According to DFT (r2SCAN), the Zr3Ba/a-HfO2 interface (remark: a learned potential made the glass) has an electrode work function (WF) after interface cleavage of 2.451 eV and an unrelaxed work of adhesion of 2.502 J/m².
At the DFT (r2SCAN) level, the Al/a-ZrO2 interface (remark: a learned potential made the glass) shows an electrode work function (WF) after interface cleavage of 4.168 eV and an unrelaxed work of adhesion of 1.999 J/m².
At the DFT (r2SCAN) level, the crystalline IrPt/a-HfSiO4 interface (remark: a learned potential made the glass) shows an electrode work function (WF) after interface cleavage of 5.574 eV and an unrelaxed work of adhesion of 0.825 J/m².
According to DFT (r2SCAN), the In3Pd/a-HfO2 interface (remark: a learned potential made the glass) has an electrode work function (WF) after interface cleavage of 4.012 eV and an unrelaxed work of adhesion of 0.514 J/m².